Compound & Symmetry & System & Functional & Remark & Result \\
\hline
α-gallium nitride & - & complex formed by indium at the gallium position and iron at the gallium position (In$_{\mathrm{Ga}}$–Fe$_{\mathrm{Ga}}$), charge 0, spin 5/2, about Cs symmetry, nucleus: Fe with 4 N at 1.95 to 1.98 Å, part of the defect and with the most spin & DD-PBE0 on HSE06 geometries & - & spin-up minus spin-down electron count in the atom's Voronoi cell 4.061 electrons \\
tetragonal rutile tin dioxide & - & rhodium at the tin position (Rh$_{\mathrm{Sn}}$), charge +1, spin 1, about D2h symmetry, nucleus: Rh with 6 O at 1.94 to 1.96 Å, part of the defect and with the most spin & PBEsol on HSE06 geometries & - & spin-up minus spin-down electron count in the atom's Voronoi cell 0.975 electrons \\
zinc blende gallium phosphide & F$\bar{4}$3m, No. 216 & platinum at the gallium position (Pt$_{\mathrm{Ga}}$), charge -2, spin 1/2, about Cs symmetry, nucleus: Ga with 4 P at 2.32 to 2.38 Å, 3.72 Å from the atom with the most spin, mean of 3 alike & DD-PBE0 on HSE06 geometries & - & spin-up minus spin-down electron count in the atom's Voronoi cell 0.025 electrons \\
monoclinic hafnium oxide & - & complex formed by zirconium at the hafnium position and titanium at the hafnium position (Zr$_{\mathrm{Hf}}$–Ti$_{\mathrm{Hf}}$), charge -2, spin 1, about C1 symmetry, nucleus: Ti with 7 O at 2.14 to 2.34 Å, part of the defect and with the most spin & r²SCAN on HSE06 geometries & - & spin-up minus spin-down electron count in the atom's Voronoi cell 1.511 electrons \\
α-alumina & R$\bar{3}$c, No. 167 & complex formed by lanthanum at the aluminum position and carbon at the oxygen position (La$_{\mathrm{Al}}$–C$_{\mathrm{O}}$), charge +1, spin 1/2, about C1 symmetry, nucleus: La with 9 O at 2.16 to 2.99 Å and 1 C at 2.38 Å, part of the defect, 2.38 Å from the atom with the most spin & PBEsol on HSE06 geometries & this charge is never the stable one & spin-up minus spin-down electron count in the atom's Voronoi cell 0.022 electrons \\
4H-silicon carbide & - & complex formed by a fluorine interstitial defect and vanadium at the silicon position, 4H polytype, charge -2, spin 1, on the hexagonal site of Si, about Cs symmetry, nucleus: V with 1 F at 1.92 Å and 4 C at 2.03 to 2.09 Å, part of the defect and with the most spin & DD-PBE0 on HSE06 geometries & - & spin-up minus spin-down electron count in the atom's Voronoi cell 1.817 electrons \\
ordered Hf$_{0.5}$Zr$_{0.5}$O$_{2}$ & Pc, No. 7 & complex formed by lanthanum at the zirconium position and lanthanum at the hafnium position (La$_{\mathrm{Zr}}$–La$_{\mathrm{Hf}}$), polar orthorhombic phase, Hf and Zr in alternate (001) planes, charge -1, spin 1/2, about C1 symmetry, nucleus: La with 8 O at 2.21 to 3.02 Å, part of the defect, 4.71 Å from the atom with the most spin & r²SCAN on HSE06 geometries & this charge is never the stable one; the defect's images may have set the spin's place & spin-up minus spin-down electron count in the atom's Voronoi cell 0.009 electrons \\
zinc-blende SiGe & F-43m & Pt on Si's site, an ordered alloy, charge +1, spin 1/2, about C3v symmetry, nucleus: Si with 4 Ge at 2.39 to 2.41 Å, 4.02 Å from the atom with the most spin, mean of 3 alike & r²SCAN on HSE06 geometries & sensitive to the k-mesh & spin-up minus spin-down electron count in the atom's Voronoi cell 0.039 electrons \\
monoclinic zirconia & P2$_{1}$/c, No. 14 & complex formed by silicon at the zirconium position and hafnium at the zirconium position (Si$_{\mathrm{Zr}}$–Hf$_{\mathrm{Zr}}$), charge -1, spin 1/2, about C1 symmetry, nucleus: Si with 3 O at 1.66 to 1.69 Å, part of the defect and with the most spin & DD-PBE0 on HSE06 geometries & - & spin-up minus spin-down electron count in the atom's Voronoi cell 0.609 electrons \\
A-type lanthanum oxide & - & complex formed by a vacant lanthanum site and hafnium at the lanthanum position (Vac$_{\mathrm{La}}$–Hf$_{\mathrm{La}}$), charge -3, spin 1/2, about C1 symmetry, nucleus: La with 7 O at 2.32 to 2.76 Å, 6.77 Å from the atom with the most spin & DD-PBE0 on HSE06 geometries & not fully relaxed; probably depends on the cell's size & spin-up minus spin-down electron count in the atom's Voronoi cell 0.005 electrons \\
diamond-cubic germanium & Fd$\bar{3}$m, No. 227 & complex formed by an oxygen interstitial defect and substitutional nitrogen (O$_{\mathrm{i}}$–N$_{\mathrm{Ge}}$), at the measured lattice, charge 0, spin 1/2, about C1 symmetry, nucleus: Ge with 4 Ge at 2.45 Å, 4.01 Å from the atom with the most spin & r²SCAN on HSE06 geometries & - & spin-up minus spin-down electron count in the atom's Voronoi cell 0.036 electrons \\
diamond cubic silicon & - & complex formed by substitutional platinum and substitutional gallium (Pt$_{\mathrm{Si}}$–Ga$_{\mathrm{Si}}$), charge 0, spin 1/2, about Cs symmetry, nucleus: Si with 4 Si at 2.35 to 2.36 Å, 5.88 Å from the atom with the most spin, mean of 2 alike & PBEsol on HSE06 geometries & - & spin-up minus spin-down electron count in the atom's Voronoi cell 0.028 electrons \\
α-quartz silica & - & complex formed by hafnium at the silicon position and hafnium at the silicon position (Hf$_{\mathrm{Si}}$–Hf$_{\mathrm{Si}}$), charge +1, spin 1/2, about C1 symmetry, nucleus: Si with 4 O at 1.61 Å, 4.22 Å from the atom with the most spin & PBEsol on HSE06 geometries & - & spin-up minus spin-down electron count in the atom's Voronoi cell 0.000 electrons \\
zircon (ZrSiO$_{4}$) & - & yttrium at the zirconium position (Y$_{\mathrm{Zr}}$), charge 0, spin 1/2, about C1 symmetry, nucleus: Y with 8 O at 2.22 to 2.39 Å, part of the defect, 4.83 Å from the atom with the most spin & HSE & the defect's images may have set the spin's place & spin-up minus spin-down electron count in the atom's Voronoi cell 0.002 electrons; local p-channel spin population (PAW-sphere projection) 0.003 electrons; N$_{d}$↑ − N$_{d}$↓ in the atom's PAW sphere 0.001 electrons \\
zircon-type hafnium silicate & - & complex formed by yttrium at the hafnium position and titanium at the hafnium position (Y$_{\mathrm{Hf}}$–Ti$_{\mathrm{Hf}}$), charge 0, spin 1/2, about C1 symmetry, nucleus: Si with 4 O at 1.61 to 1.67 Å, 3.22 Å from the atom with the most spin & r²SCAN on HSE06 geometries & - & spin-up minus spin-down electron count in the atom's Voronoi cell -0.004 electrons \\
β-silicon nitride & - & complex formed by a vacant nitrogen site and hafnium at the silicon position (Vac$_{\mathrm{N}}$–Hf$_{\mathrm{Si}}$), charge -2, spin 1/2, on the N site with 3 Si at a mean 1.74 Å, about Cs symmetry, nucleus: Si with 4 N at 1.71 to 1.75 Å, 5.2 Å from the atom with the most spin, mean of 2 alike & r²SCAN on HSE06 geometries & - & spin-up minus spin-down electron count in the atom's Voronoi cell 0.003 electrons \\
cubic diamond (carbon) & - & substitutional sulfur (S$_{\mathrm{C}}$), charge -1, spin 1/2, about C2v symmetry, nucleus: C with 4 C at 1.53 to 1.58 Å, 2.67 Å from the atom with the most spin, mean of 2 alike & r²SCAN on HSE06 geometries & probably depends on the cell's size & spin-up minus spin-down electron count in the atom's Voronoi cell 0.014 electrons \\
wurtzite AlN & P63mc & Ca on Al's site next to Si on Al's site, charge +1, spin 1/2, about C1 symmetry, nucleus: Si with 4 N at 1.72 to 1.79 Å, part of the defect, 5.26 Å from the atom with the most spin & PBEsol on HSE06 geometries & - & spin-up minus spin-down electron count in the atom's Voronoi cell 0.000 electrons \\
ZB indium phosphide & - & antisite indium on the phosphorus sublattice (In$_{\mathrm{P}}$), charge 0, spin 1, about C3v symmetry, nucleus: In with 4 In at 2.65 to 2.79 Å, part of the defect and with the most spin & DD-PBE0 on HSE06 geometries & - & spin-up minus spin-down electron count in the atom's Voronoi cell 0.541 electrons \\
α-quartz germanium dioxide & P3$_{1}$21, No. 152 & complex formed by hafnium at the germanium position and aluminum at the germanium position (Hf$_{\mathrm{Ge}}$–Al$_{\mathrm{Ge}}$), charge 0, spin 1/2, about C1 symmetry, nucleus: Hf with 4 O at 1.91 to 2.03 Å, part of the defect, 2.03 Å from the atom with the most spin & DD-PBE0 on HSE06 geometries & HSE06, which gave the structure, may spread the hole too far & spin-up minus spin-down electron count in the atom's Voronoi cell -0.005 electrons \\
sinoite (disilicon dinitride oxide) & - & bismuth at the silicon position (Bi$_{\mathrm{Si}}$), charge 0, spin 1/2, about C1 symmetry, nucleus: Bi with 1 O at 2.10 Å and 3 N at 2.10 to 2.12 Å, part of the defect, 2.1 Å from the atom with the most spin & HSE & - & spin-up minus spin-down electron count in the atom's Voronoi cell 0.220 electrons; integrated s spin density inside the atomic PAW sphere 0.167 electrons; local p-channel spin population (PAW-sphere projection) -0.016 electrons; N$_{d}$↑ − N$_{d}$↓ in the atom's PAW sphere 0.011 electrons \\